| compound | space group | case | functional | result |
|---|---|---|---|---|
| CoV2S4 | C2/m | - | r²SCAN | enthalpy of formation -1.0 eV/atom |
| ZnAl5O8 | F-43m | - | GGA-PBEsol | enthalpy of formation -2.7 eV/atom |
| Zr2CuSb3 | P2_1/m | - | r2SCAN+rVV10 | plasma frequency anisotropy ωp,mid/ωp,max along the principal axes 0.97; fraction of incident solar radiation absorbed by a flat surface 49 %; daylight transmittance at a film thickness of 10 nm 24 %; Q_LSP (−ε′/ε″) at 1064 nm 0.00; reflectance at 1064 nm 54 %; absolute reflectance anisotropy between polarizations at 1064 nm 18 points |
| Cs12Rb3Au4 | Im-3m | - | r²SCAN | plasma energy (minimum over polarisation directions) 1.29 eV; plasma frequency anisotropy ωp,mid/ωp,max along the principal axes 1; fraction of incident solar radiation absorbed by a flat surface 63 %; daylight transmittance at a film thickness of 10 nm 88 %; Q_LSP (−ε′/ε″) at 633 nm 0.70; reflectance at 633 nm 38 % |
| Cu2AsS4 | I-42m | - | r2SCAN+rVV10 | elastic shear modulus 19 GPa; Young's modulus of elasticity 51 GPa |
| ScTe5 | Cmcm | - | r2SCAN+D4 | calculated density 5.57 g/cm^3; formation energy with respect to competing phases 61 meV/atom; total density of states (TDOS) at EF 0.26 per eV per atom |
| La2SnO | P4/nmm | - | HSE | calculated density 5.61 g/cm^3; formation energy with respect to competing phases 143 meV/atom |
| Al5Sb3Te3 | Pmm2 | temperature: 600 | r2SCAN+rVV10 | lattice thermal conductivity along [001] at 600 K obtained by solving the BTE with r2SCAN force constants 3.02 W m-1 K-1 |
| Tl3Ca4O9 | C2/m | - | r²SCAN | B0 112 GPa |
| Cu2CdSnTe4 | I-42m | - | HSE06+D3 | mean atomic volume 29 Å^3/atom |
| SnSi2Te6 | C2/c | - | derived from AMSET without the carriers' screening of phonons (r2SCAN's bands fitted to HSE06's, with spin-orbit coupling), and from the phonons' Boltzmann equation (r2SCAN+rVV10) | peak p-type ZT at 600 K with the lattice thermal conductivity scaled from 300 K 0.583 |
| LiRhPb4 | I4/mcm | - | r2SCAN+rVV10 | mean atomic volume 23 Å^3/atom |